{"formula": "Al", "sg": "Fm-3m", "case": "brittle cleavage along a (111) sheet of Cd solutes occupying Al lattice sites, 3.63 Cd atoms/nm² (1 per 4 primitive surface cells), charge-neutral supercell, cleaved between atomic layers 2.30 Å apart", "xc": "RPBE on rescaled r2SCAN geometries", "remark": "the same calculation in r2SCAN missed its lab check", "relaxed ΔW_sep per Cd atom (bulk-to-surface E_seg, negative if embrittling) [eV]": -0.71, "relative change in relaxed cleavage energy compared with the pristine crystal [%]": -26.4}
{"formula": "alpha-Al₂O₃", "sg": "R-3c", "case": "N_O–N_O, global-minimum configuration found for each charge state", "xc": "hybrid DFT (HSE06)", "remark": "the supercell may bias an open shell's anisotropy; not checked against measurements", "slope of defect formation energy vs. (001) biaxial tensile strain, charge state +2, Fermi level at VBM [meV/%]": -93, "rate of change of the formation energy with uniaxial-stress tensile strain along [100], q = +2, Fermi energy at the valence band edge, lowest value over orientations [meV/%]": -62, "max. dE_f/dε over orientations (uniaxial stress ∥ [100], tensile ε > 0, q = +2, EF = E_VBM) [meV/%]": -16}